Calculations on an O atom (neighbours Ga at 1.88 Å (which has 5 O), In at 2.15 Å (5 O), Ga at 2.15 Å (5 O); 2.63 Å from the defect) at an O vacancy holding one H (charge +1; as H on metal; the missing O was bonded to 1 In, 1 Ga and 2 Zn; nearest metals Ga at 1.9 Å, In at 2.2 Å, Zn at 2.3 Å, Zn at 2.5 Å and Zn at 3.6 Å) in amorphous InGaZnO₄ quenched at 270 K/ps with r²SCAN (remark: not checked against measurements; a learned potential made the glass; includes a lasting rearrangement of the glass; without the cell's charged background, about 0.2 eV higher per unit of positive charge; with the core hole its sign may differ) yield an O 1s XPS binding energy shift (initial-state approximation) referenced to the mean of all O sites in the defect-free film of -0.02 eV and an initial-state chemical shift of the O 1s XPS binding energy from the same atom's defect-free value of 0.46 eV.